Computed values

Crystal	Symmetry	System	Theory	Remark	on-site magnetic moment of Pt in the +6 charge state, integrated over the PAW sphere [μB]	on-site magnetic moment of Pt in the +5 charge state, integrated over the PAW sphere [μB]	on-site magnetic moment of Pt in the +1 charge state, integrated over the PAW sphere [μB]
cubic SrTiO3	Pm-3m	Pt on Sr's site	DFT (r2SCAN)	the spin is unsure; this charge state isn't settled	0.47	0.18	0.58